DFT results

InGaZnO4 [P2/m], Sn on Ga's site, Ga and Zn ordered in rows, charge +1, atom: O with 1 Ga at 1.92 Å, 2 Zn at 2.04 Å and 1 Sn at 2.12 Å, 2.1 Å from the defect | HSE06 ΔSCF on r²SCAN geometries (remark: such values missed their lab check) | core-level O 1s binding-energy shift (relative to the same site in the perfect crystal) 0.97 eV | core-level O 1s binding-energy shift (relative to the mean over O's sites in the perfect crystal) 1.03 eV